single titanium atom on free-standing graphene with a C monovacancy under a 2% biaxial tensile strain
functional: r2SCAN+rVV10
remark: this method missed its lab check
maximum binding energy over all sites, relative to the free atom (positive = bound): 8.20 eV
ETS − E_free atom for penetration through the sheet: -4.70 eV
E_f at the lowest-energy site (μ_Ti = bulk Ti): -3.33 eV
transition-state energy for passing through the sheet, relative to bulk Ti: 0.18 eV
energy at the most stable site relative to an adatom on the pristine sheet: -6.49 eV
saddle-point energy for permeation through the sheet, relative to an adatom on the pristine sheet: -2.99 eV

HfO2 (P42/nmc), C on O's site, with the pure elements as reservoirs
functional: DFT-HSE06
remark: not checked against measurements
defect formation energy ΔHD,q (q = -2, EF = EV): 14.99 eV

SiF(CH3)2(ads) → SiFCH3(ads) + CH3(ads) on Ru(0001)
functional: rev-vdW-DF2
d(C–Si) at the transition state for the bond being cleaved: 2.21 Å
absolute value of the transition-state imaginary frequency, frozen slab: 132 cm⁻¹
net Bader charge on the adsorbate in the activated complex: 0.09 e
ZPE(TS) − ZPE(reactant state): -0.02 eV

hexagonal titanium diboride (#191), vacancy-mediated silver diffusion, on Ti's site, paired with a vacancy of Ti
functional: PBEsol on r2SCAN geometries
remark: not checked against measurements; may not be converged with the cell's size
Eb(solute–vacancy), with Eb > 0 for attraction: 0.16 eV

a-InGaZnO (In:Ga:Zn = 5:1:3), In atom (neighbours O at 2.11, 2.20, 2.22, 2.25 and 2.32 Å; H at 1.89 Å; nearest metal In at 3.12 Å; 1.89 Å from the defect) at an O vacancy holding two H (charge +2; as one H on metal and a hydroxyl; the missing O was bonded to 3 In and 1 Zn; nearest metals In at 2.0 Å, In at 2.5 Å, In at 2.6 Å, Zn at 2.6 Å and In at 3.6 Å)
functional: DFT-r2SCAN
remark: not checked against measurements; a learned potential made the glass; without the cell's charged background, about 0.2 eV higher per unit of positive charge; with the core hole its sign may differ
initial-state chemical shift of the In 1s binding energy from its mean in the defect-free film: 0.22 eV
change in the atom's initial-state In 1s binding energy on introducing the defect: 0.30 eV

a-InGaZnO (In:Ga:Zn = 2:1:2), Zn atom (bonded to 4 O; 3.61 Å from the defect) at an O vacancy holding one H (charge -1; as H on metal; the missing O was bonded to 3 In; nearest metals In at 2.1 Å, In at 2.1 Å, In at 2.2 Å, Ga at 3.3 Å and In at 3.3 Å)
functional: DFT-r2SCAN
remark: not checked against measurements; a learned potential made the glass; metals trap two of the electrons, and in HSE06 such forms are almost never as stable as charge +1; without the cell's charged background, about 0.2 eV higher per unit of positive charge; with the core hole its sign may differ
initial-state chemical shift of the Zn 1s binding energy from its mean in the defect-free film: -0.13 eV
change in the atom's initial-state Zn 1s binding energy on introducing the defect: 0.02 eV

a-InGaZnO4 (cooling rate 270 K/ps), O atom (bonded to 2 Ga at 1.80 Å), defect-free, quenched sample 5
functional: DFT-r2SCAN
remark: such values missed their lab check; a learned potential made the glass; the sign means little, as η is near 1
¹⁷O NMR quadrupolar coupling parameter C_Q: -3.97 MHz
EFG asymmetry parameter η: 0.91

p(2×2) asymmetric-dimer phase of bare Ge(100), band of the Ge-Cl stretch of Cl bonded to Ge (one mode per cell) at the reacting site after the step HfCl4 → HfCl3* + Cl*, 1.3 nm² cell
functional: r2SCAN+rVV10
remark: the product may have lower forms
harmonic frequency ω: 370 cm⁻¹

cleavage of hydrogen from surface-bound CH2CH, with CH2C and H both staying adsorbed, on tetragonal MoSi2(112) terminated by silicon
functional: harmonic transition-state theory on r2SCAN+rVV10//rev-vdW-DF2
remark: the same calculation in rev-vdW-DF2 missed its lab check on barriers; the surface itself rearranges
lg(k_fwd/s⁻¹) at 200 °C: 1.8
lg(k_fwd/s⁻¹) at 300 °C: 3.5
lg(k_fwd/s⁻¹) at 400 °C: 4.7
log10 of the reverse rate constant in s⁻¹ at 300 °C, per site at unit coverages: 1.4

MFM capacitor at V = 0 (film: Pca21 HfO2 (001), both electrodes: TaC (111) with Ta termination), 8 cation planes thick, rock-salt TaC strained to fit the film, abrupt single-domain model, polarization counted from cubic fluorite
functional: r2SCAN+rVV10
remark: not checked against measurements
out-of-plane electric field E_film (negative if opposed to the polarization P): 3.5 MV/cm

Mo in place of one Si atom 3.0 Å below the Si-terminated NiSi2(111) surface, Mo relaxes off the site
functional: rev-vdW-DF2
perpendicular height of molybdenum measured from the outermost atoms of the clean surface: -2.24 Å
off-site relaxation distance of molybdenum: 2.38 Å
Mo–Si nearest-neighbour distance: 2.42 Å
Mo–Ni nearest-neighbour distance: 2.73 Å
Bader net atomic charge Q(Mo): 0.10 e
maximum atomic displacement d_max in the host: 0.35 Å

H interstitial in amorphous In-Ga-Zn-O (In:Ga:Zn = 2:3:1), 174-atom sample no. 2
functional: HSE06 + transition-state theory with r2SCAN prefactors
remark: a learned potential made the glass; the activation energy is too high, to judge by measurements
base-10 logarithm of the defect diffusivity in cm²/s at 100 °C in the +1 charge state: -21.5
base-10 logarithm of the defect diffusivity in cm²/s at 200 °C in the +1 charge state: -17.3
base-10 logarithm of the defect diffusivity in cm²/s at 300 °C in the +1 charge state: -14.5
base-10 logarithm of the defect diffusivity in cm²/s at 400 °C in the +1 charge state: -12.6

amorphous SiO2 with 4.1 OH per nm², tricarbonyl(trimethylenemethane)ruthenium adsorbed on a full inhibitor layer of 1,3-dimethylimidazol-2-ylidene (bound by IMe + H* → C5H9N2*; 0.7 per nm²), 1.45 nm² cell
functional: r2SCAN+rVV10
remark: not checked against measurements; one patch of a glass that a learned potential made; the slab has a lower form
non-dissociative adsorption energy (negative if bound): -0.71 eV

the reaction MoOI3* → MoOI2* + I* on Mo(321)
functional: harmonic transition-state theory on RPBE//rev-vdW-DF2
remark: a bond is so stretched that an adsorbate may be little more than its pieces; the barrier may be too low, as DFT didn't follow the whole path
log10 of the reverse rate constant in s⁻¹ at 300 °C, per site at unit coverages: 2.5

dissociative electron attachment to gas-phase CH2ClBr yielding Br⁻ and CH2Cl
functional: ωB97M-V//ωB97X-D3(BJ)
remark: not checked against measurements
thermodynamic energy threshold E_thr at 0 K: -0.58 eV

bare (010) surface of α-MoO3, etch step ClF3(g) → ClF2 (on 1 O) + F (on 1 Mo) (ClF3 breaking its Cl-F bond), 1.29 nm² cell
functional: transition-state theory on ωB97M-V//r2SCAN+rVV10
remark: not checked against measurements; the slab may be too thin
log10 r (r in s⁻¹ per free site) from the gas phase at 1 Torr, 25 °C: -8.7
log10 r (r in s⁻¹ per free site) from the gas phase at 1 Torr, 250 °C: -4.8
log10 r (r in s⁻¹ per free site) from the gas phase at 1 Torr, 600 °C: -2.6
log10 of the rate constant (s⁻¹) from the adsorbed state at 25 °C: -2.4
log10 of the rate constant (s⁻¹) from the adsorbed state at 250 °C: 3.4
log10 of the rate constant (s⁻¹) from the adsorbed state at 600 °C: 6.6

glassy phosphosilicate network of composition Si32P4O74 with 0.125 P atoms per Si, one Cl2 molecule, at one cell's lowest site, centred 2.92 Å from the nearest atom of the undisturbed glass, closest contact Cl to O 2.89 Å
functional: r2SCAN on r2SCAN+rVV10 geometries
remark: not checked against measurements; the glass is a bond-switching model
E_sol (vs. free gas, < 0 if bound): 0.00 eV

In at the Cu(111)/β-Si3N4(0001) coincidence interface, one solute atom per 0.50 nm², matched at 9:1 surface cells, rotated by 0°, Si3N4 strained by -0.3% and -0.3%
functional: RPBE
remark: not checked against measurements; an idealized interface, with no sites tried inside the Si3N4
segregation energy at the most stable site, relative to a substitutional site in bulk Cu (negative = favorable segregation): -0.42 eV

wz-Zn0.67Mg0.33O with Ti and compensating vacancies on 2.08% and 2.08% of the cation lattice sites, respectively, stress-free, one quasi-random Zn30Mg16TiO48 cell, single domain
functional: DFT (LDA)
remark: the same calculation in r2SCAN+rVV10 missed its lab check
piezoelectric strain coefficient d33: 17.9 pm/V
piezoelectric strain coefficient d31: -7.7 pm/V
piezoelectric strain coefficient d15: -11.1 pm/V
thin-film piezoelectric coefficient d33,f along c, substrate-clamped: 8.66 pm/V

a-InGaZnO (In:Ga:Zn = 4:1:1), O atom (neighbours Ga at 1.90 Å (which has 4 O), In at 2.15 Å (5 O), In at 2.26 Å (5 O), In at 2.30 Å (6 O); 3.95 Å from the defect) at an O vacancy holding one H (charge +1; as H on metal; the missing O was bonded to 2 In, 1 Ga and 1 Zn; nearest metals In at 2.1 Å, Ga at 2.1 Å, In at 2.2 Å, Zn at 2.4 Å and Zn at 3.4 Å)
functional: DFT-r2SCAN
remark: such values missed their lab check; a learned potential made the glass
¹⁷O NMR quadrupolar coupling parameter C_Q: -2.85 MHz
EFG asymmetry parameter η: 0.76

w-AlN:Gd with Gd at 16.7% of cation sites, stress-free, one quasi-random Al40Gd8N48 cell
functional: r2SCAN+rVV10
Q_Bader(Al), mean: 2.49 e
Q_Bader(Gd), mean: 1.87 e
Q_Bader(N), mean: -2.39 e

O-vacancy defect near the interface of an amorphous Al2O3 film on amorphous InGaZnO4, 5.1 Å into the amorphous Al2O3 from interface 2, total charge +2, reaction: H in the O vacancy + H on a nearby anion → the vacancy + H2
functional: HSE06 + transition-state theory with a kT/h prefactor
remark: one path at one site in one model; not checked against measurements
log10(k_forward [s⁻¹]), ZPE included, at 125 °C: 1.2
log10(k_forward [s⁻¹]), ZPE included, at 400 °C: 6.2

polar orthorhombic (Pca21) Hf0.25Zr0.75O2 with Ce on 6.25% of the cation sites, stress-free, one quasi-random Zr23Hf7Ce2O64 cell
functional: DFT-HSE06
remark: not checked against measurements
unit-cell parameter a: 5.282 Å
cell parameter b: 5.077 Å
unit-cell parameter c: 5.104 Å

SiCl3OH* dissociation to SiCl3* + OH* on Mo5Si3(110)-Si
functional: harmonic transition-state theory on r2SCAN+rVV10//rev-vdW-DF2
remark: the same calculation in rev-vdW-DF2 missed its lab check on barriers; the saddle is mainly another motion than the bond's breaking
lg(k_fwd/s⁻¹) at 200 °C: 4.2
lg(k_fwd/s⁻¹) at 300 °C: 5.6
lg(k_fwd/s⁻¹) at 400 °C: 6.5
log10 of the reverse rate constant in s⁻¹ at 300 °C, per site at unit coverages: 0.4
log10 of the reactive sticking probability at 300 °C: -7.2

isolated neutral Cr–Ir diatomic system, lowest electronic state found, classical scattering by the repulsive part of the potential, Ir striking Cr at rest, by laboratory energy
functional: scalar-relativistic r2SCAN
remark: not checked against measurements
stopping cross section due to elastic nuclear collisions at 470 eV: 628 eV Å²
stopping cross section due to elastic nuclear collisions at 1409 eV: 1250 eV Å²
stopping cross section due to elastic nuclear collisions at 4697 eV: 2440 eV Å²
stopping cross section due to elastic nuclear collisions at 14090 eV: 4020 eV Å²

a-InGaZnO (In:Ga:Zn = 1:2:1), H atom (neighbours Ga at 1.55 Å (which has 3 O); nearest O at 2.72 and 2.84 Å) at an O vacancy holding one H (charge +1; as H on metal; the missing O was bonded to 3 Ga; nearest metals Ga at 1.7 Å, Ga at 2.7 Å, Zn at 3.2 Å, Ga at 3.3 Å and Zn at 3.5 Å)
functional: HSE06 on r2SCAN geometries
remark: such values missed their lab check, which had only other elements; a learned potential made the glass
²H quadrupole coupling constant C_Q: 0.078 MHz
EFG asymmetry parameter η: 0.04

trigonal ditantalum nitride (#162), aluminum-on-tantalum substitution, rich limits set by the pure elements or spontaneous vacancies, ignoring other compounds
functional: optB86b-vdW on r2SCAN geometries
remark: not checked against measurements
solution energy of Al under Ta-rich conditions, relative to bulk Al: 1.36 eV
solution energy of Al under N-rich conditions, relative to bulk Al: -0.18 eV

Cu_Ni substitutional defect at the coincidence interface between NiAl(110) and O-terminated SiO2(0001) (α-quartz), most stable site, one solute atom per 1.74 nm², matched at 15:8 surface cells, rotated by 30°, SiO2 strained by 2.9% and 0.8%
functional: DFT-r2SCAN
remark: an idealized interface, with no sites tried inside the SiO2; the partner has distorted
distance between the copper solute and its closest nickel neighbor: 2.40 Å
distance between the copper solute and its closest aluminum neighbor: 2.61 Å
distance between the copper solute and its closest oxygen neighbor: 3.31 Å
atoms-in-molecules (AIM) charge of the Cu solute atom: -0.31 e
atomic volume of the Cu solute (Voronoi): 15.6 Å^3

the gas-phase reaction GeH3Ph → GeH2 + C6H6
functional: PBE0-D3(BJ)
remark: not checked against measurements
one-step enthalpic barrier at 298 K: 224.8 kJ mol⁻¹
one-step entropy change on activation at 298 K and 1 bar: -6 J/(mol K)

aqueous conversion of [Hf(C2O4)(OH)3(H2O)]⁻ (octahedral, singlet, ligand bound by 2 carboxyl O) to [Hf(C2O4)(OH)3(H2O)2]⁻ (pentagonal bipyramidal, singlet, ligand bound by 2 carboxyl O), balanced by liquid water; ligand, in any protonation state: oxalate
functional: ωB97M-V/SMD//B3LYP-D4 with 12 explicit outer waters and a learned potential's vibrations
remark: not checked against measurements; unsure by about 10 kJ/mol
ΔG°(25 °C): 18.0 kJ mol⁻¹

polar orthorhombic (Pca21) Hf0.5Zr0.5O2 with Y on 6.25% of the cation sites and compensating vacancies on 1.56% of the O sites, (111) film at 0% biaxial strain, one quasi-random Hf15Zr15Y2O63 cell, uniform polarization reversal through the tetragonal structure
functional: DFT (LDA)
remark: the same calculation in r2SCAN+rVV10 missed its lab check; real films switch at far lower fields
Ec (intrinsic, max. path slope, forward): 9.5 MV/cm
intrinsic coercive field from the maximum slope of the switching path, backward: 8.5 MV/cm

solid Ga(C9H11F6N2O)(Me)2 (C9H11F6N2O has SMILES CN(C)CCN=C(C=C([O-])C(F)(F)F)C(F)(F)F), molecular crystal, space group P21/c, 4 formula units per primitive cell, hypothetical packing copied from the In analogue, an ordered model of a disordered crystal
functional: r2SCAN+rVV10//rev-vdW-DF2
remark: the same calculation in rev-vdW-DF2 missed its lab check on differences between like compounds
energy of sublimation in the static-lattice approximation: 118.9 kJ mol⁻¹
heat of sublimation at 298 K: 112.7 kJ mol⁻¹